Computed values

RuSiO6 (space group No. 2) by r²SCAN+rVV10 -> ΔH_f -1.56 eV/atom
Cr2Tm2O7 (space group No. 88) by r²SCAN+U (remark: 4f moments left out) -> maximum local magnetic moment 1.75 Bohr magnetons, saturation magnetization 0.39 T, ferromagnetic stabilization energy relative to the lowest competing magnetic order 17 meV per magnetic atom